Computed values

TiGeO4 [Cmmm, no. 65], (100) face, slab thickness = 12.8 Å; RPBE; electron affinity 5.79 eV
zinc-blende AlN, (110) face, slab thickness = 4.7 Å; HSE06@PBE; electron affinity 3.19 eV [measured: AlN (wurtzite, P63mc): electron affinity = 1.9 eV (298 K)]
GaAlAs2 [Pmn21], (100) surface, 6.0 Å film; PBEsol; electron affinity 4.99 eV
AlB3P4, sheet; r²SCAN; electron affinity 3.71 eV